DFT results

Crystal  Symmetry  Method  Formation energy from the elements [eV atom⁻¹]  experiment
tetragonal ordered Cd0.75Zn0.25Te  I-42m, No. 121  r2SCAN+rVV10  -0.52  -
hexagonal Ta2O5  P6/mmm, No. 191  HSE06  -2.85  Ta2O5 (phase not stated): formation enthalpy -489 kcal/mol (298 K)
rhombohedral Tl4ZrTe4  R-3, No. 148  r2SCAN+rVV10  -0.56  -
rhombohedral PbNi2SnO6  R3, No. 146  r2SCAN+U  -1.40  -